Computed values

rock-salt YbS (Fm-3m), (001) surface, 11.3 Å film; SCAN (remark: 4f levels left out); CBM depth below vacuum 2.87 eV
Al2NP (P3m1), (11-20) surface, 6.9 Å film; DFT-HSE06; CBM depth below vacuum 3.34 eV